HSE06+D3 run on ZrS2 in P63mc, +3% uniaxial strain along [11-20] finished: calculated min. direct gap = 2.332 eV, energy relative to the unstrained structure = 7.844 meV/atom, applied uniaxial stress (σ > 0 for tension) = 3.589 GPa
MACE-MPA-0 (machine-learned potential) run on RbRuO3 in No. 166 finished: average volume per atom = 16.1 Å³/atom
evGW0@r²SCAN run on Be2Hg2STe3 in Pmm2, -1% biaxial strain in the (001) plane finished: calculated min. direct gap = 1.098 eV
PET-OMat-S (machine-learned potential) run on BeCd4SSe4 in No. 160 finished: bulk modulus K = 49 GPa